At the r2SCAN+rVV10 level, the reaction O-H* + O-ZrCl3* → (O)2ZrCl2* + HCl (later ligand exchange; following O-H* + ZrCl4 → O-ZrCl3* + HCl; the grafted Zr is bonded to one O and one OH of the surface) on α-cristobalite SiO2(101) with 4.9 single silanols per nm² (1.63 nm² cell) shows a transition-state Bader charge of the reacting O atom of -1.47 e, a transition-state Bader charge of the reacting H atom of 0.48 e, a transition-state Bader charge of the reacting Zr atom of 2.53 e and a transition-state Bader charge of the reacting Cl atom of -0.54 e.